DFT results

## Au3Pt2Pd6 (P-1)
r2SCAN results
density of states at the Fermi level: 1.00 per eV per atom

## FePdO4 (I41md)
r²SCAN+U results
density of states at the Fermi level: 0.23 per eV per atom

## AlPtTeO6 (P42nm)
r2SCAN results
density of states at the Fermi level: 0.26 per eV per atom

## SnIn3Mg4 (Pmma)
r2SCAN results
density of states at the Fermi level: 0.40 per eV per atom

## Sn3InPd (C2/m)
r2SCAN results
density of states at the Fermi level: 0.29 per eV per atom

## MgLa2N (R3m)
r²SCAN+rVV10 results
density of states at the Fermi level: 0.37 per eV per atom

## Ni6Al3Si (P21/m)
r2SCAN results
density of states at the Fermi level: 0.51 per eV per atom

## Zn5Cu2Ir (I4/mmm)
r2SCAN results
density of states at the Fermi level: 0.26 per eV per atom

## ZnNbZr2 (P4/mmm)
r2SCAN results
density of states at the Fermi level: 1.07 per eV per atom

## Pt9Pd2Sb (P4/mmm)
r2SCAN results
density of states at the Fermi level: 1.27 per eV per atom

## SnRhNiLaSb (P4/nmm)
r2SCAN results
density of states at the Fermi level: 0.72 per eV per atom

## Co2MnLa (R-3m)
r2SCAN results
density of states at the Fermi level: 1.20 per eV per atom

## Zr6CO2 (P-31m)
r2SCAN results
density of states at the Fermi level: 0.82 per eV per atom

## AlNiCu2 (Pmmn)
r2SCAN results
density of states at the Fermi level: 0.37 per eV per atom

## HfZr2Ni4As4 (Pm)
r2SCAN results
density of states at the Fermi level: 0.18 per eV per atom

## Ir2FeCr (P4/mmm)
r2SCAN results
density of states at the Fermi level: 0.49 per eV per atom